DFT results

We ran r2SCAN on Na on Al's site at the threading screw (c-type) dislocation in AlN (P63mc) (Burgers vector [0001], line along [0001], lowest core structure found, one defect per 10.0 Å of line) and found that its Na nearest-neighbour distance at the dislocation core (q = -2) is 2.43 Å, its Löwdin atomic charge of Na at the dislocation core (defect charge state -2) is 0.82 e, its distance r from the core center, most stable site, charge state -2 is 1.7 Å and its excess Voronoi volume of its most stable site in the clean dislocation core, for charge state -2 is 18.8 %.